Task: estimate the DFT-r2SCAN result for Y-substituted ZnO (P63mc, Zn-site dopant fraction 6.25%, dopant concentration 2.6×10²¹ cm⁻³) (periodically repeated neutral dopants, lattice constants fixed at the undoped r2SCAN values, no SOC) (remark: not checked against measurements).
Answer: Fermi energy measured from the bottom of the conduction band in the dopant-free host with as many added electrons and a uniform neutralizing background 1.785 eV

Task: estimate the LAK on r²SCAN geometries result for antimony-doped SiGe (F-43m) with a dopant concentration of 7.3×10²⁰ atoms/cm³ (3.12% of the silicon replaced) (ordered alloy, periodically repeated neutral dopants, lattice constants fixed at the undoped r2SCAN values, no SOC) (remark: not checked against measurements).
Answer: rigid-band Fermi level above the CBM of the pristine host at the same electron density 0.226 eV and Fermi-level density of states N(EF) for the same number of electrons in rigid host bands 5.1e+21 per eV per cm³

Task: estimate the TASK on r²SCAN geometries result for tin-doped GaAs (F-43m) with a dopant concentration of 8.1×10²⁰ atoms/cm³ (3.7% of the gallium replaced) (periodically repeated neutral dopants, lattice constants fixed at the undoped r2SCAN values, no SOC) (remark: not checked against measurements; the sampled k-points may miss some valleys).
Answer: Fermi energy measured from the bottom of the conduction band in the dopant-free host with as many added electrons and a uniform neutralizing background 0.686 eV

Task: estimate the LAK on r²SCAN geometries result for Nb-doped InGaZnO₄ (R3m, 25% of Zn sites substituted, 3.1×10²¹ cm⁻³) (layered Ga/Zn ordering, periodically repeated neutral impurities, r2SCAN lattice of the pure host crystal, spin-orbit coupling not included) (remark: not checked against measurements).
Answer: rigid-band Fermi level above the CBM of the pristine host at the same electron density 1.952 eV and Fermi-level density of states N(EF) for the same number of electrons in rigid host bands 3.4e+21 per eV per cm³

Q: What does DFT-r2SCAN give for β-Ga₂O₃ (space group C2/m) doped with 6.3×10²⁰ cm⁻³ W substituting for 1.67% of the Ga (neutral dopant in a periodic supercell, site coordinated by 6 O, undoped r2SCAN lattice parameters, Cs site symmetry, without SOC) (remark: not checked against measurements; dopant states pin the Fermi level, so the carrier count is an estimate)?
A: The rigid-band Fermi level above the CBM of the pristine host at the same electron density is 0.366 eV and the Fermi-level density of states N(EF) for the same number of electrons in rigid host bands is 6.9e+20 per eV per cm³.

Task: estimate the DFT-r2SCAN result for In₂O₃ (Ia-3) doped with hydrogen to 9.5×10²⁰ cm⁻³ (2.08% of the oxygen sites) (periodically repeated neutral dopants, lattice constants fixed at the undoped r2SCAN values, no SOC) (remark: not checked against measurements).
Answer: height of the Fermi level above the conduction band bottom 1.013 eV

Task: estimate the DFT-r2SCAN result for monoclinic β-Ga₂O₃ (C2/m) with 2.78% of the O atoms replaced by I (1.6×10²¹ cm⁻³) (periodic array of neutral dopants, site beside 3 Ga (1 of them tetrahedral), at the undoped r2SCAN lattice, no spin-orbit coupling) (remark: not checked against measurements; forms that distort the whole host were lower; the Fermi level is uncertain).
Answer: height of the Fermi level above the conduction band bottom 1.366 eV

Task: estimate the HSE06 on r²SCAN geometries result for GaN (P63mc) with Te on 2.78% of the N sites (1.2×10²¹ cm⁻³) (periodic array of neutral dopants, at the undoped r2SCAN lattice, no spin-orbit coupling) (remark: not checked against measurements).
Answer: rigid-band Fermi level above the CBM of the pristine host at the same electron density 1.329 eV and Fermi-level density of states N(EF) for the same number of electrons in rigid host bands 2e+21 per eV per cm³